{"compound": "CdAl4As4Se", "space_group": "R3m, rhombohedral", "system": "n-type conduction", "method": "r2SCAN + spin-orbit coupling", "Seebeck coefficient S at T = 900 K and doping concentration 1e+18 cm⁻³ [μV K⁻¹]": -622, "Seebeck coefficient S at T = 900 K and doping concentration 1e+19 cm⁻³ [μV K⁻¹]": -425, "Seebeck coefficient S at T = 900 K and doping concentration 1e+20 cm⁻³ [μV K⁻¹]": -233, "Seebeck coefficient S at T = 900 K and doping concentration 1e+21 cm⁻³ [μV K⁻¹]": -84}
{"compound": "monoclinic Cu2SiS3", "system": "XPS Si 2p signal, reference: silicon, in space group 227", "method": "r2SCAN", "core-level-to-VBM binding energy difference [eV]": 101.28, "XPS chemical shift [eV]": 2.49, "initial-state shift [eV]": 2.30, "final-state contribution to the core-level shift [eV]": 0.19}
{"compound": "TiRhBi", "space_group": "F-43m, cubic", "method": "r2SCAN", "elastic stiffness constant C11 [GPa]": 202, "elastic stiffness constant C12 [GPa]": 106, "elastic stiffness constant C44 [GPa]": 44.5}
{"compound": "YNbO2(SeO3)2", "space_group": "Cmce, orthorhombic", "method": "HSE06", "high-frequency dielectric constant ε∞": 3.88, "real part of the refractive index": 1.97, "birefringence Δn": 0.223, "normal-incidence reflectivity from ε∞": 0.106, "electronic contribution to the polarizability [Å³ per formula unit]": 19.0}
{"compound": "CuAlCr4Se8", "space_group": "F-43m", "method": "r2SCAN and HSE06", "remark": "signs depend on the cell's orientation", "d14 coefficient [pC/N]": -0.2}
{"compound": "GaMoF6", "space_group": "R-3, rhombohedral", "system": "temperature: 300 K", "method": "r2SCAN+U", "lattice thermal conductivity along the a axis [W m-1 K-1]": 9.1, "b-axis lattice thermal conductivity [W m-1 K-1]": 9.1, "LTC along the c-axis [W m-1 K-1]": 13}
{"compound": "In2S3", "space_group": "Imm2, orthorhombic", "system": "hole carriers", "method": "r2SCAN + spin-orbit coupling", "max. power factor/τ (T = 300 K) [×10¹⁰ W/(m K² s)]": 11, "max. power factor/τ (T = 600 K) [×10¹⁰ W/(m K² s)]": 22, "max. power factor/τ (T = 900 K) [×10¹⁰ W/(m K² s)]": 30}
{"compound": "Ag2MgGeS4", "space_group": "Pmn2_1, orthorhombic", "system": "n-type conduction", "method": "r2SCAN + spin-orbit coupling", "Seebeck coefficient S at T = 300 K and doping concentration 1e+18 cm⁻³ [μV K⁻¹]": -313, "Seebeck coefficient S at T = 300 K and doping concentration 1e+19 cm⁻³ [μV K⁻¹]": -137, "Seebeck coefficient S at T = 300 K and doping concentration 1e+20 cm⁻³ [μV K⁻¹]": -38}
{"compound": "CrTiO3", "space_group": "P1, triclinic", "method": "r2SCAN+U", "maximum phonon frequency [1/cm]": 707, "highest longitudinal-optic mode frequency at the Brillouin zone centre [1/cm]": 707, "phonon band centre [1/cm]": 396, "Debye temp. (from avg. phonon frequency) [K]": 759, "largest gap in the vibrational density of states (VDOS) [1/cm]": 13, "vibrational zero-point energy [meV/atom]": 73.6}
{"compound": "AuIrS2", "space_group": "P6_3/mmc, hexagonal", "method": "r2SCAN", "remark": "without LO-TO splitting", "highest Γ-point phonon frequency [1/cm]": 457}
{"compound": "AgAuS2", "space_group": "C2/m, monoclinic", "system": "temperature: 600 K", "method": "r2SCAN+rVV10", "cutoff frequency for 50% of the phonon heat transport [1/cm]": 66, "cutoff frequency for 90% of the phonon heat transport [1/cm]": 237}
{"compound": "Cs2Cr2USe6", "space_group": "C2/m, monoclinic", "system": "temperature: 600 K", "method": "r2SCAN+rVV10", "Λ_median of heat-carrying phonons [nm]": 9.0, "median group velocity of heat-carrying phonons [km s⁻¹]": 1.7, "median lifetime of heat-carrying phonons [ps]": 4.7}
{"compound": "Mg(H2PO4)2·2H2O", "space_group": "P21/c", "system": "holes", "method": "r2SCAN + spin-orbit coupling", "remark": "The holes are so heavy that they may hop rather than move in bands, which the calculation assumes", "Seebeck coefficient S at T = 300 K and doping concentration 1e+18 cm⁻³ [μV K⁻¹]": 801, "Seebeck coefficient S at T = 300 K and doping concentration 1e+19 cm⁻³ [μV K⁻¹]": 603, "Seebeck coefficient S at T = 300 K and doping concentration 1e+20 cm⁻³ [μV K⁻¹]": 404, "Seebeck coefficient S at T = 300 K and doping concentration 1e+21 cm⁻³ [μV K⁻¹]": 205}
{"compound": "Ba3FeSbO7", "space_group": "I4mm, tetragonal", "system": "temperature: 600 K", "method": "r2SCAN+U", "force from third-order IFCs as % of that from second-order IFCs at classical thermal displacements": 23, "Γ_4ph as a percentage of Γ_total for heat-carrying phonons": 13, "wave-like tunneling share of κL in percent": 18}
{"compound": "PdSb2O6", "space_group": "P4_2/mnm, tetragonal", "system": "temperature: 600 K", "method": "r2SCAN", "force from third-order IFCs as % of that from second-order IFCs at classical thermal displacements": 20, "Γ_4ph as a percentage of Γ_total for heat-carrying phonons": 11, "wave-like tunneling share of κL in percent": 3}
{"compound": "Cu3MoS4", "space_group": "P-43m, cubic", "system": "temperature: 300 K", "method": "r2SCAN", "Λ_median of heat-carrying phonons [nm]": 43, "median group velocity of heat-carrying phonons [km s⁻¹]": 1.9, "median lifetime of heat-carrying phonons [ps]": 21}